Within r2SCAN on HSE06 geometries, Ga on In's site next to Mg on In's site in bixbyite In2O3 (space group Ia-3) (charge 0, spin 1/2, on the In site with 6 O at a mean 2.18 Å and the In site with 6 O at a mean 2.19 Å, about C1 symmetry, nucleus: In with 6 O at 2.13 to 2.29 Å, 4.7 Å from the atom with the most spin) (remark: a lower, rearranged state exists; the isotropic part lacks core polarization) is found to have an indium-115 isotropic HFC constant of -86.0 MHz and a b(¹¹⁵In) (A∥ = a + 2b) of 3.41 MHz.
A vacancy of In next to interstitial H in zinc-blende InP (space group F-43m) (charge -1, spin 1/2, about Cs symmetry, nucleus: In with 4 P at 2.54 to 2.57 Å, 2.56 Å from the atom with the most spin, mean of 2 alike) was studied in DFT-HSE06 (remark: the isotropic part lacks core polarization), where its indium-115 isotropic HFC constant equals -100 MHz and its b(¹¹⁵In) (A∥ = a + 2b) equals -2.66 MHz.